First-principles data

Compound  Symmetry  Method  Remark  Excess enthalpy over a mechanical mixture of Imm2 In4Al3N7 and Imm2 Ga4Al3N7 [meV per atom]
In3GaAl3N7  Cm  BEEF-vdW  doubtful: it includes the strain energy of another functional's geometry  17.91